{"formula": "TiPd6Cu", "sg": "P4/mmm, #123", "xc": "the RPA on the bulk modulus (on r²SCAN's orbitals)", "B_RPA [GPa]": 192}
{"formula": "Ta3Sn", "sg": "Pm-3n", "xc": "the RPA on the bulk modulus (on r²SCAN's orbitals)", "B_RPA [GPa]": 197}
{"formula": "BaNiO2", "sg": "Cmcm, #63", "xc": "the RPA on the bulk modulus (on r²SCAN's orbitals)", "B_RPA [GPa]": 84.2}
{"formula": "ScNi3Si2", "sg": "P6/mmm", "xc": "the RPA on the bulk modulus (on r²SCAN's orbitals)", "B_RPA [GPa]": 171}
{"formula": "C14 ZrAl2", "sg": "P63/mmc", "xc": "the RPA on the bulk modulus (on r²SCAN's orbitals)", "B_RPA [GPa]": 115}
{"formula": "potassium strontium fluorocarbonate", "sg": "P-6m2, #187", "xc": "the RPA on the bulk modulus (on r²SCAN's orbitals)", "B_RPA [GPa]": 50.4}
{"formula": "BaZn(BO3)F", "sg": "P-6, #174", "xc": "the RPA on the bulk modulus (on r²SCAN's orbitals)", "B_RPA [GPa]": 93.5}
{"formula": "RbScO2", "sg": "P63/mmc, #194", "xc": "the RPA on the bulk modulus (on r²SCAN's orbitals)", "B_RPA [GPa]": 110}
{"formula": "Zn2GeSiAs4", "sg": "I-4, #82", "xc": "the RPA on the bulk modulus (on r²SCAN's orbitals)", "B_RPA [GPa]": 74.8}
{"formula": "YNi2Si2", "sg": "I4/mmm", "xc": "the RPA on the bulk modulus (on r²SCAN's orbitals)", "B_RPA [GPa]": 144.8}
{"formula": "ZnBeTe2", "sg": "I-42d, #122", "xc": "the RPA on the bulk modulus (on r²SCAN's orbitals)", "B_RPA [GPa]": 56.6}
{"formula": "Pt2SnSb3", "sg": "Pm", "xc": "the RPA on the bulk modulus (on r²SCAN's orbitals)", "B_RPA [GPa]": 117.2}